First-principles data

crystal & symmetry & system & functional & theoretical band gap [eV] \\
\hline
C7H8O2Te & P-1 & at 1 GPa & HISS+SOC & 2.90 \\